Calculated properties

According to PBEsol, Ba2HSb [P4/nmm] has a density of 5.359 g/cm³, a mean distance to the nearest neighbour of 2.829 Å, a lattice constant a of 5.066 Å, a lattice constant c of 9.597 Å and a mean distance from the Ba site to its first shell of neighbours of 2.652 Å.
According to LDA, ordered Ga0.6In0.4Bi [I-4m2] has a volume of 32.9 Å³ per atom.
According to PBEsol, Pt7Ni2 [P-31m] (+2.4% biaxial strain in the (11-20) plane, other dimensions held) has a density of states within about 0.2 eV of the Fermi level of 1.647 states/eV per atom, a spin polarisation near the Fermi level of -43.95 %, a largest spin moment on one atom of 0.928 μB, an energy relative to the unstrained cell of 28.35 meV/atom and a mean in-plane stress, positive in tension of 12.41 GPa.
At the HISS level, GaBiTeSe [Cm] shows a mean electron mass of 0.31 electron masses.
At the PBEsol level, In2RhY [Cmcm] (+1.6% biaxial strain in the (100) plane, other dimensions held) (remark: without LO-TO splitting) shows a top optical phonon of 174 cm⁻¹.
According to PBEsol, COTa2 [P-3m1] has a bulk modulus of 285 GPa.
At the HSE06 level, AgGaHfPd [F-43m] shows a density of states within about 0.2 eV of the Fermi level of 0.269 states/eV per atom and a mean Fermi velocity of 6.781 10⁵ m/s.
At the vdW-DF-cx level, TiMoAl2 [Imm2] (remark: doubtful: it includes the strain energy of another functional's geometry) shows an energy of formation of -0.26 eV per atom.
According to r²SCAN, A15 Cr3Ir (remark: doubtful) has a lowest optical phonon at the zone centre (negative if imaginary) of 93.92 cm⁻¹.
At the AM05 level, ordered In0.25Al0.75P0.25Sb0.75 [R3m] (-1% uniaxial strain along [11-20]) shows an energy relative to the unstrained cell of 0.722 meV/atom and a uniaxial stress, positive in tension of -0.811 GPa.
At the r²SCAN level, GePb3Sc4 [Cm] shows a density of 7.662 g/cm³, a mean distance to the nearest neighbour of 2.908 Å, a lattice constant a of 8.439 Å, a lattice constant b of 8.273 Å, a lattice constant c of 5.828 Å and a β of the conventional cell of 111.4 °.
According to TASK, SrBi2HfO6 [R3] (at 9 GPa) has a calculated band gap of 4.39 eV.
At the r²SCAN level, MoPt2 [Immm] (+1.6% biaxial strain in the (100) plane, other dimensions held) (remark: without LO-TO splitting) shows a top optical phonon of 165 cm⁻¹.
At the r²SCAN level, Al5Nb [P6_322] shows a resistivity from phonons at 300 K (in the basal plane) of 68.82 μΩ cm, a resistivity from phonons at 300 K (along c) of 50.68 μΩ cm, an electron-phonon coupling constant λ of 0.842 and an electrons' mean free path at 300 K of 3.547 nm.
At the SevenNet-l3i5+D3(BJ) (machine-learned potential) level, Ge2SSe3 [Cm] (-1.2% biaxial strain in the (001) plane) (remark: doubtful: it relaxed to a cell whose proportions differ from the given one's by over 8%; without LO-TO splitting) shows a top optical phonon of 393 cm⁻¹.
At the PBEsol level, AlMo2Ru3 [P4/mmm] shows an energy of formation of -0.18 eV per atom.